Calculated properties

electron-induced loss of a singly charged iodine cation from gas-phase SiHFI leaving neutral SiHF and 2 free electrons; r²SCAN-D4//ωB97X-D3(BJ) (remark: not checked against measurements); reaction threshold energy from thermochemistry at 0 K 12.66 eV
dissociative attachment of a free electron to an isolated TiS molecule producing Ti and S⁻; PBE0-D3(BJ)//ωB97X-D3(BJ) (remark: not checked against measurements; a ground state's spin is unsure); reaction threshold energy from thermochemistry at 0 K 2.84 eV